| Compound | System | Method | Remark | Stable charge state at the a-InGaZnO4 VBM [e] | Stable charge state with the Fermi level at the conduction band minimum of a-InGaZnO4 [e] |
|---|---|---|---|---|---|
| O vacancy with 2 added H near the a-SiO2/a-InGaZnO4 interface (model 2) | 5.7 Å into the a-SiO2 from interface 2 | TASK | one site in one model; shallow levels aren't counted; the passivant doesn't stay bonded at the defect; includes a wider rearrangement of the stack | 4 | 0.00 |
| substitutional N on an O site with added H near the amorphous Al2O3/amorphous InGaZnO4 interface | 2.5 Å into the a-InGaZnO4 from interface 1 | TASK | one site in one model; shallow levels aren't counted; the passivant doesn't stay bonded at the defect; includes a wider rearrangement of the stack | 4 | 0.00 |